Computed values

LDA predicts that TiC on 1.2 nm HfO2 and 0.5 nm SiO2, oxygen plane with 3 C, contact plane with 4 Ta has a threshold voltage of 0.257 V, a sheet carrier concentration in the channel of 9.35 10¹²/cm², an EWF of 4.44 eV and a separation work of 8.76 J/m2. drift-diffusion with the PBEsol/HSE06 barrier gives TiN/HfO₂/SiO₂ (t_HfO₂ = 2.1 nm, t_SiO₂ = 0.5 nm, 1 Ta at cap plane, 3 N at O plane, 4 Hf at contact plane) a threshold voltage of 0.197 V and a sheet carrier concentration in the channel of 8.81 10¹²/cm².